First-principles data

| Formula | Symmetry | Functional | Remark | Mixing energy relative to NaCl and NaF in the Fm-3m structure [meV atom⁻¹] |
|---|---|---|---|---|
| Na2ClF | P4/mmm | DFT-LDA | doubtful: it includes the strain energy of another functional's geometry | 146.9 |
| Na4Cl3F | Pm-3m, #221 | BLYP | doubtful: the cell and its end members may not have kept one structure | 81.37 |